DFT results

Q: What does r2SCAN give for Al4CO4 (Cmc21)?
A: The lattice thermal conductivity in its best direction at 300 K by the Boltzmann equation in r2SCAN is 59.72 W/(m K).